## Ge1 S4 Sn1 [I-4], +4.5% biaxial strain in the (100) plane
PBEsol results
cell volume per atom: 27 Å3/atom

## Ge1 In1 Te2 [R-3m], +1.5% biaxial strain in the (0001) plane
rev-vdW-DF2 results
cell volume per atom: 30 Å3/atom